compound; theory; result
Cu₃VS₄(110) covered by TiO₂(101) (I4₁/amd), fit 2; r2SCAN+rVV10 with HSE06 band edges; "valence band offset of TiO₂ with respect to Cu₃VS₄ -2.96 eV; conduction band offset of TiO₂ with respect to Cu₃VS₄ -1.37 eV"
Rb₂P₃(011) covered by Ge(100); r2SCAN+rVV10 with HSE06 band edges; "valence band offset of Ge with respect to Rb₂P₃ 0.647 eV; conduction band offset of Ge with respect to Rb₂P₃ -0.0384 eV"